otherwise H-covered Si(001)-2×1, reaction B2H6(g) → BH3* + BH3(g) (dissociative adsorption) at the two atoms of one dimer (bare Ge and bare Ge), 2.36 nm² cell | RPBE//r2SCAN+rVV10 (remark: r2SCAN+rVV10 missed its lab check on barriers; the products lie above the transition state; the saddle covers only part of the step) | activation barrier (from the adsorbed state) 0.44 eV | transition-state energy (relative to the separated reactants) 0.62 eV | overall barrier (largest rise from any state to a later one, desorption included) 0.90 eV
free-standing HfO<sub>2</sub> slab (parent phase: non-polar orthorhombic Pbcn, orientation: (100), cation layers: 6), ε<sub>∥</sub> = +3% (biaxial), both faces clean, (hkl) in the 4.9 × 5.7 × 5.2 Å setting | one-shot HSE06 on r2SCAN+rVV10 orbitals and geometries (remark: not checked against measurements) | surface energy (mean of both faces, relative to the equally strained crystal) 1.7 J/m2 | energy relative to the bulk monoclinic (P21/c) phase without strain 642.5 meV per cation | energy of the equally strained crystal that it was cut from relative to the bulk monoclinic (P21/c) phase without strain 99.0 meV per cation
Ru(0001) with a single adatom, reaction Ru(CO)3* + CO(g) → Ru(CO)4* at the added Ru atom (originally bonded to 3 Ru), 1.57 nm² surface cell | r2SCAN+rVV10 (remark: not checked against measurements; a state may be metastable; its electronic state is in doubt) | reaction energy of the ligand's uptake -1.86 eV
gas-phase dissociative electron attachment e⁻ + GaMe2(OMe) → GaMe2⁻ + OCH3 | CCSD(T)//ωB97X-D3(BJ) (remark: not checked against measurements) | thermochemical threshold energy at 0 K 3.17 eV
reaction of SiCl<sub>4</sub> with (CH<sub>3</sub>)<sub>3</sub>CNH<sub>2</sub> to form SiCl<sub>3</sub>NHC(CH<sub>3</sub>)<sub>3</sub> and HCl in the gas phase | PW6B95-D3(BJ)//ωB97X-D3(BJ) | reaction enthalpy at 298 K 8.6 kJ/mol
HF* + * → F* + H* on Si-terminated tetragonal WSi<sub>2</sub>(112), with * a surface site | harmonic transition-state theory on rev-vdW-DF2 (remark: this method missed its lab check on barriers) | log10 of the forward rate constant in s⁻¹ (200 °C) 9.1 | log10 of the forward rate constant in s⁻¹ (300 °C) 9.5 | log10 of the forward rate constant in s⁻¹ (400 °C) 9.8 | log10 of the backward rate constant in s⁻¹ (300 °C, per site at unit coverages) -7.5 | log10 of the reaction probability per collision from the gas (300 °C) -2.3
pre-reaction complex of the gas-phase ligand exchange RhCl(CO)<sub>2</sub> + AlH(CH<sub>3</sub>)<sub>2</sub> → RhH(CO)<sub>2</sub> + Al(CH<sub>3</sub>)<sub>2</sub>Cl, calculated as a singlet | ωB97M-V//ωB97X-D3(BJ) (remark: not checked against measurements) | enthalpy at 298 K relative to the separated reactants -168.7 kJ/mol
amorphous In-Zn oxide (In:Zn = 1:5), Zn atom (neighbours O at 1.94, 1.95, 1.96 and 2.09 Å; nearest metal Zn at 2.91 Å; 2.46 Å from the defect) at interstitial H (charge +1; as a hydroxyl; nearest metals Zn at 2.4 Å, Zn at 2.5 Å, Zn at 2.5 Å, Zn at 2.6 Å and Zn at 2.7 Å) | r2SCAN ΔSCF (remark: not checked against measurements; a learned potential made the glass; includes a lasting rearrangement of the glass; without the cell's charged background, about 0.2 eV higher per unit of positive charge) | core-level Zn 2p binding-energy shift (relative to its element's mean in the defect-free film) 0.09 eV
WCl<sub>4</sub>(NH<sub>2</sub>)⁻ formation by electron attachment to gas-phase WCl<sub>5</sub>(NH<sub>2</sub>) with loss of a neutral chlorine atom | PBE0-D3(BJ)//ωB97X-D3(BJ) (remark: not checked against measurements) | thermochemical threshold energy at 0 K -0.91 eV
a free-standing (101) film of 8 cation layers cut from polar orthorhombic (Pca21) ZrO2, polar axis c, with 1 × (OH⁻ added on the positive face and H⁺ added on the negative face) per 37 Å² cell | r2SCAN on r2SCAN+rVV10 geometries (remark: not checked against measurements; sensitive to the arrangement of H) | vacuum level at the polarization's positive face minus that at its negative face 0.06 eV
low-density amorphous structure of InGaZnO<sub>4</sub> at 4.75 grams per cubic centimetre, O atom (bonded to 1 In, 1 Ga and 1 Zn at 1.82 to 2.07 Å) (the lower in coupling of 2 such), quenched structure 6, no defects | r²SCAN (remark: such values missed their lab check; a learned potential made the glass) | quadrupole coupling C_Q of ¹⁷O 4.60 MHz | field-gradient asymmetry η 0.46
amorphous Si3N4, reaction Si-N + H2S → Si-SH + H-N of one molecule with one Si-N bond, at one 1.78 Å bond picked for a low transition state, with the attacked Si bonded to 4 N, and the leaving N to 3 Si at angles of 108° and 112° to the bond, in the product | r2SCAN+rVV10 (remark: a learned potential made the glass; other bonds change too; the molecule splits at another bond first; the attacked bond doesn't fully break) | Bader charge of the attacked Si 3.00 e | Bader charge of the leaving N -2.02 e | Bader charge of the molecule's S -0.68 e | Bader charge of the transferred H 0.46 e